Computed values

Hf5Pt3 (space group P-4m2, #115) was studied in DFT-LDA, where its near-Fermi-level density of states (DOS, window half-width ≈ 0.2 eV) equals 0.689 states/eV per atom.

In the lab, LiTaO3 (R3c) shows a band gap of 4.7 eV. ferroelectric lithium tantalate was studied in DFT-LDA, where its calculated energy gap equals 3.75 eV.